Calculated properties

| Formula | Symmetry | System | Functional | Remark | Result |
|---|---|---|---|---|---|
| LuGeTe3 | No. 162 | - | SevenNet-0+D3(BJ) (machine-learned potential) | without LO-TO splitting | highest Γ-point phonon frequency 228 cm⁻¹ |
| AgIn2AsS2 | No. 119 | - | SevenNet-0 (machine-learned potential) | - | bulk modulus 46 GPa |
| In5N3P2 | No. 160 | - | GGA-PBEsol | - | cell volume per atom 19.0 Å³ per atom |
| LaPtAl3 | No. 107 | - | BLYP | - | density of states within about 0.2 eV of the Fermi energy 0.533 states/eV per atom |
| Pb3GeS3Se | No. 160 | - | r²SCAN | - | heat of formation -0.52 eV/atom |
| MgSnSi2Sb4 | I-4 | - | HSE | doubtful: it includes the strain energy of another functional's geometry | heat of formation 0.14 eV/atom |
| Ca4PoTe3 | Pm-3m | - | DFT-LDA | - | cell volume per atom 30.8 Å³ per atom |
| La2AsTe | No. 166 | +1% equibiaxial strain in (11-20) | GGA-PBEsol | - | density of states within about 0.2 eV of the Fermi energy 0.445 states/eV per atom; avg. Fermi velocity v_F 5.356 10⁵ m/s; total energy per atom referenced to zero strain 2.227 meV/atom; avg. in-plane stress (+ = tension) 1.157 GPa |
| Ti5Cu | No. 65 | - | GGA-PBEsol | - | cell volume per atom 15.6 Å³ per atom |
| ScInBiO2 | I4mm | +2.4% biaxial strain in the (001) plane, other dimensions held | HSE | - | density of states within about 0.2 eV of the Fermi energy 0.173 states/eV per atom; total energy per atom referenced to zero strain 13.29 meV/atom; avg. in-plane stress (+ = tension) 4.527 GPa |
| ZrRh2Pd | P4/mmm | on the lattice of TiRh2Pd | r²SCAN | - | phonon resistivity ρ_ph perpendicular to c at room temperature 10.09 μΩ-cm; ρ_c (phonon-limited, 300 K) 10.20 μΩ-cm; EPC constant λ 0.297; average distance an electron travels between collisions at room temperature 8.973 nm |
| Hg3ZnSe4 | R3m | - | vdW-DF3-opt1 | - | cell volume per atom 27.6 Å³ per atom |
| NaScAg2Cl6 | No. 146 | - | GGA-PBEsol | - | theoretical bandgap 2.51 eV |
| SnSi3Ge6 | No. 8 | under 8 GPa | GLLB-SC | - | theoretical minimum direct energy gap 0.709 eV |
| K3Cu3As2 | No. 166 | - | HSE | - | theoretical bandgap 2.05 eV |
| V2MoPd | P4/nmm | on the lattice of V2MoAu | HSE | - | density of states within about 0.2 eV of the Fermi energy 0.476 states/eV per atom |
| SrMg3SnN4 | No. 8 | +0.75% equibiaxial strain in (001) | GW (G0W0 from HSE06) | - | theoretical bandgap 2.49 eV |
| Rb2LaBiSe4 | No. 10 | - | GGA-PBEsol | - | bulk modulus 35 GPa |
| MnTiF6 | No. 148 | - | GGA-PBEsol | - | cell volume per atom 14.5 Å³ per atom |
| HfCr2SiC4 | P3m1 | - | HSE | - | density of states within about 0.2 eV of the Fermi energy 0.152 states/eV per atom |
| IrCuAl2 | No. 67 | - | HSE | - | density of states within about 0.2 eV of the Fermi energy 0.052 states/eV per atom |
| InTeS | No. 63 | under 4.5 GPa | HSE | - | lowest q = 0 optical phonon frequency ν_opt (minus sign if imaginary) 23.88 cm⁻¹ |
| Sr2In2O2Te3 | No. 12 | - | r²SCAN | - | directionally averaged hole effective mass (harmonic mean) 0.340 m₀ |
| CdSb2 | No. 33 | - | r²SCAN | without LO-TO splitting | highest Γ-point phonon frequency 181 cm⁻¹ |